First-principles data

MACE-MPA-0 (machine-learned potential) gives rhombohedral Ag (R3̄m) (remark: without LO-TO splitting) an ω_max(Γ) of 130 cm^-1.

PBE predicts that trigonal Ga₃P₂As (P3m1) (remark: without LO-TO splitting) has an ω_max(Γ) of 355 cm^-1.

PET-OMAD-S (machine-learned potential) predicts that hexagonal ZrN (P6₃/mmc) (remark: without LO-TO splitting) has an ω_max(Γ) of 630 cm^-1.

MACE-MPA-0 (machine-learned potential) predicts that orthorhombic Co₃Ag₃Sn₂ (Pmm2) (remark: without LO-TO splitting) has an ω_max(Γ) of 196 cm^-1.

PET-OMat-S (machine-learned potential) predicts that orthorhombic Co₄HfVSi₄ (Cmmm) (remark: without LO-TO splitting) has an ω_max(Γ) of 530 cm^-1.

PET-OMAD-S (machine-learned potential) predicts that hexagonal SrInBi (P6₃/mmc) (remark: without LO-TO splitting) has an ω_max(Γ) of 139 cm^-1.

PBEsol predicts that alpha-Ta2C (P-3m1) (-0.5% biaxial strain in the (0001) plane) (remark: without LO-TO splitting) has an ω_max(Γ) of 673 cm^-1.

PBEsol predicts that wurtz-stannite Li₂CdSnS₄ (biaxially strained by +2.4% in the (001) plane) (remark: without LO-TO splitting) has an ω_max(Γ) of 379 cm^-1.